We ran r²SCAN on K$_2$Na$_3$TlO$_4$ [Pnnm] and found that its ΔE$_f$ is -1.3 eV atom⁻¹.
When Ba$_3$In$_{11}$ [Immm] is calculated with r²SCAN, the bare intraband plasma frequency ħω_p is 3.91 eV, the smallest eigenvalue of the unscreened plasma frequency tensor is 3.38 eV, the lowest plasmon energy is 10.57 eV, the plasmonic figure of merit −ε′/ε″ at 633 nm is 0.33, the solar energy absorption of an opaque layer is 33 % and the visible light transmittance of a 10 nm film is 19 %.
We ran r²SCAN on NaLiNpO$_4$ [Imma] and found that its ΔE$_f$ is -2.7 eV atom⁻¹.
When K3I2Br [P-3m1] is calculated with r2SCAN+rVV10, the electron band mass is 0.37 m₀.
When Mn$_3$Pd$_4$Al [I4/mmm] is calculated with r²SCAN, the μ_0M_s is 0.45 T and the spin polarisation at the Fermi level is 29 %.
We ran r²SCAN on Sr$_2$Pd$_4$GaSi$_3$ [P-4m2] and found that its bare intraband plasma frequency ħω_p is 4.81 eV, its smallest eigenvalue of the unscreened plasma frequency tensor is 3.73 eV, its lowest plasmon energy is 13.13 eV, its plasmonic figure of merit −ε′/ε″ at 633 nm is 0.93, its solar energy absorption of an opaque layer is 30 % and its visible light transmittance of a 10 nm film is 40 %.
When BaRuSnP [P4/nmm] is calculated with r2SCAN+rVV10, the ΔE$_f$ is -0.8 eV atom⁻¹.
We ran r2SCAN+rVV10 on K$_3$LaP$_2$S$_8$ [P2$_1$/c] and found that its electric field gradient (EFG) V$_{zz}$ at lanthanum nuclei is -8.12 ×10²¹ V/m², its La quadrupolar asymmetry parameter η$_Q$ is 0.27, its La NQCC (absolute value) is 40.5 MHz and its highest nuclear quadrupole resonance frequency of lanthanum is 8.61 MHz.
When FrCeCuS$_3$ [Cmcm] is calculated with r2SCAN+rVV10, the hole effective mass along [100] is 1.2 m₀, the hole effective mass along the b axis is 2.4 m₀ and the effective mass of holes in the c direction is 3.9 m₀.
We ran r²SCAN on MgPtTe [F-43m] and found that its interband part of Im ε(ω) at a photon energy of 0.5 eV is 13, its interband part of Im ε(ω) at a photon energy of 0.75 eV is 9.3, its interband part of Im ε(ω) at a photon energy of 1 eV is 8.0, its interband part of Im ε(ω) at a photon energy of 1.25 eV is 7.6, its interband part of Im ε(ω) at a photon energy of 1.5 eV is 7.8 and its interband part of Im ε(ω) at a photon energy of 2 eV is 8.7.
When HgIn$_2$NpBr$_6$ [R3] is calculated with r2SCAN+rVV10, the ΔE$_f$ is -1.0 eV atom⁻¹.
When K2CeI4Cl2 [C2/m] is calculated with r2SCAN+rVV10 shifted to the HSE06 gap, the theoretical optical absorption onset relative to E$_g$ is 0.37 eV, the direct optical absorption onset E$_{onset}$ at 10 μm⁻¹ is 2.57 eV, the linear absorption coefficient (direct transitions, 589 nm) is 0.77 per μm and the ideal solar cell efficiency for a 0.5 μm thick absorber with direct absorption only is 16.1 %.